Simulation summary

EAM (force field) gives the (11-20) surface of MoNiCu (space group P-6m2) (6.1 Å film) a surface formation energy of 1.64 J/m².
BEEF-vdW predicts that the (0001) surface of Sr2PtSn6 (space group P-3m1) (18.0 Å film) (remark: doubtful: the cells may differ in a second way, such as a distortion that only some of them made, so their differences needn't come from the stated change) has a workfunction of 4.52 eV.